Calculated properties

r2SCAN with half a core hole predicts that the O atom (of those within 4 Å) whose 1s level changes most at an O vacancy (charge 0) in amorphous 2:1:2 indium-gallium-zinc oxide (remark: such values missed their lab check; a learned potential made the glass; some sites may ionize in a larger cell; some sites include a lasting rearrangement of the glass) has a shift of the centroid of the O K-edge absorption (relative to the same atom without the defect, mean over the 3 sites where it's bonded to 1 In and 2 Ga) of -0.15 eV.

r2SCAN with half a core hole predicts that the O atom (of those within 4 Å) whose 1s level changes most at an O vacancy (charge 0) in low-density a-InGaZnO4 (ρ = 5.53 g/cm³) (remark: such values missed their lab check; a learned potential made the glass; some sites may ionize in a larger cell; some sites include a lasting rearrangement of the glass) has a shift of the centroid of the O K-edge absorption (relative to the same atom without the defect, mean over 32 sites) of -0.06 eV, a shift of the centroid of the O K-edge absorption (relative to the same atom without the defect, lowest of 32 sites) of -0.44 eV, a shift of the centroid of the O K-edge absorption (relative to the same atom without the defect, highest of 32 sites) of 0.33 eV, a scatter (1σ) of the shift of the centroid of the O K-edge absorption (over 32 sites) of 0.20 eV, a shift of the centroid of the O K-edge absorption (relative to the same atom without the defect, mean over the 5 sites where it's bonded to 2 Ga and 1 Zn) of 0.07 eV and a shift of the centroid of the O K-edge absorption (relative to the same atom without the defect, mean over the 5 sites where it's bonded to 2 In and 1 Ga) of -0.05 eV.

r2SCAN with half a core hole predicts that the O atom (of those within 4 Å) whose 1s level changes most at an O vacancy (charge +2) in amorphous Ga-Zn oxide (Ga:Zn = 1:5) (remark: such values missed their lab check; a learned potential made the glass; some sites include a lasting rearrangement of the glass) has a shift of the centroid of the O K-edge absorption (relative to the same atom without the defect, mean over the 3 sites where it's bonded to 3 Zn) of 0.00 eV and a shift of the centroid of the O K-edge absorption (relative to the same atom without the defect, mean over the 7 sites where it's bonded to 4 Zn) of -0.04 eV.

LAK with a full core hole on r2SCAN geometries predicts that the O atom (of those within 4 Å) whose 1s level changes most at an O vacancy (charge +2) in amorphous 1:4:1 indium-gallium-zinc oxide (remark: such values missed their lab check; a learned potential made the glass; most sites include a lasting rearrangement of the glass) has a shift of the centroid of the O K-edge absorption (relative to the same atom without the defect, mean over 34 sites) of -0.11 eV, a shift of the centroid of the O K-edge absorption (relative to the same atom without the defect, lowest of 34 sites) of -0.71 eV, a shift of the centroid of the O K-edge absorption (relative to the same atom without the defect, highest of 34 sites) of 0.99 eV, a scatter (1σ) of the shift of the centroid of the O K-edge absorption (over 34 sites) of 0.29 eV, a shift of the centroid of the O K-edge absorption (relative to the same atom without the defect, mean over the 4 sites where it's bonded to 2 Ga and 1 Zn) of -0.16 eV and a shift of the centroid of the O K-edge absorption (relative to the same atom without the defect, mean over the 11 sites where it's bonded to 3 Ga) of -0.15 eV.